formula	symmetry	system	method	remark	E_f [eV]
Sr2Pt4Zn3Ga	P-4m2	neutral Pt-on-Zn antisite (5-fold site), 30-atom cell, from the pure elements	r2SCAN	-	0.57
trigonal BaRhBiO6	#149	neutral O vacancy, 27 atoms per supercell, pure elements as reference	LDA	doubtful: it includes the strain energy of another functional's geometry	1.84
MgCdZn4O6	Pm	neutral O vacancy (site 4 of 6), 24-atom cell, from the pure elements	mBEEF	doubtful: it includes the strain energy of another functional's geometry	2.78
BaPdZnAl	R3m	neutral Pd-on-Al antisite, 32-atom cell, from the pure elements	r²SCAN+SOC	-	0.01
orthorhombic MgPd2Au5	#55	neutral Mg antisite on the Pd site, 32 atoms per supercell, pure elements as reference	r2SCAN	-	-0.72
Ag5Al4	I4/mmm	neutral Al vacancy, 27-atom cell, Al-rich	r²SCAN+D3(BJ)	-	0.23
trigonal KNiAu3C6N6	#149	neutral H interstitial, 34 atoms per supercell, pure elements as reference	PBEsol	-	0.49
trigonal Sr2Ag3In6	#157	neutral Sr vacancy, 33 atoms per supercell, pure elements as reference	r²SCAN+D3(BJ)	doubtful: it includes the strain energy of another functional's geometry	3.16
tetragonal Y2Ni3AlSi4	#115	neutral native Al interstitial, 30 atoms per supercell, pure elements as reference	PBEsol	-	2.98
tetragonal Ba2Au3InGa4	#115	neutral Ga antisite on the Au site (5-fold site), 30 atoms per supercell, pure elements as reference	BEEF-vdW	doubtful: it includes the strain energy of another functional's geometry	0.23
PdAu	C2/m	neutral Pd vacancy, 36-atom cell, Pd-rich	PBEsol	-	1.16
HfZrNb2Sn2	I4mm	neutral Hf vacancy, 30-atom cell, from the pure elements	PBEsol	-	2.72
BiSF	P63mc	neutral F vacancy, 24-atom cell, from the pure elements	SCAN+rVV10	doubtful: it includes the strain energy of another functional's geometry	4.29
monoclinic AgBi2O3F	#11	neutral O vacancy (next to 3 Bi), 28 atoms per supercell, pure elements as reference	PBEsol	-	3.20
Sn3GeO5	P21	neutral O vacancy (site 2 of 5), 36-atom cell, from the pure elements	r²SCAN+D3(BJ)	-	3.55
Zr2TaS6	-	neutral Ta antisite on the Zr site in a sheet, 27 atoms per supercell, pure elements as reference	PBEsol	doubtful: this method may have relaxed the cell to another structure than the given one	1.67
cubic Ca6Ag16N	#229	neutral Ag vacancy (6-fold site), 46 atoms per supercell, pure elements as reference	SevenNet-l3i5 (machine-learned potential)	-	0.62
CdZn3STe3	Pm	neutral S vacancy (next to 2 Cd and 2 Zn), 32-atom cell, from the pure elements	r²SCAN+D3(BJ)	-	3.59
trigonal EuAl2Ge2	#164	neutral Ge antisite on the Al site, 30 atoms per supercell, pure elements as reference	PBEsol	-	0.71
triclinic BaLa8Ir4	#2	neutral N interstitial, 26 atoms per supercell, pure elements as reference	r2SCAN	-	-1.81
tetragonal Ru6IrAg	#123	neutral Ir vacancy, 32 atoms per supercell, pure elements as reference	PBEsol	-	3.91
Sr2Pd4Zn3In	P-4m2	neutral Sr vacancy, 30-atom cell, from the pure elements	HSE06	doubtful: it includes the strain energy of another functional's geometry	3.15
Ti3Nb2Al2	R-3m	neutral Nb vacancy, 28-atom cell, from the pure elements	r2SCAN	-	2.17
monoclinic Sc4Al3N7	#12	neutral Al vacancy (site 2 of 2), 42 atoms per supercell, pure elements as reference	MACE-MPA-0 (machine-learned potential)	-	6.05
cubic Mn2GeS4	#227	neutral S vacancy, 28 atoms per supercell, pure elements as reference	LDA	doubtful: it includes the strain energy of another functional's geometry	1.57
monoclinic Cd2SnBr6	#12	neutral Br vacancy (next to 1 Cd and 2 Sn), 36 atoms per supercell, pure elements as reference	rVV10	-	2.82
La4Pt3Au	Pmm2	neutral Au-on-Pt antisite (site 3 of 3), 32-atom cell, from the pure elements	HSE06	doubtful: it includes the strain energy of another functional's geometry	0.81
Ge13C	I-4m2	neutral Ge vacancy (site 5 of 7), 28-atom cell, C-rich	rev-vdW-DF2	doubtful: it includes the strain energy of another functional's geometry	1.76
hexagonal RbMgCl3	#194	neutral Rb vacancy (site 2 of 2), 40 atoms per supercell, pure elements as reference	SevenNet-0 (machine-learned potential)	-	3.86
K3AuSe2	R-3c	neutral K vacancy, 24-atom cell, from the pure elements	LDA	doubtful: it includes the strain energy of another functional's geometry	3.35
orthorhombic InGa6As3Sb4	#44	neutral As vacancy (site 1 of 3), 28 atoms per supercell, pure elements as reference	PET-MAD-S 1.6 (machine-learned potential)	-	3.10
ScNi6P4	P-6m2	neutral P vacancy (9-fold site), 33-atom cell, from the pure elements	optB88-vdW	doubtful: it includes the strain energy of another functional's geometry	1.81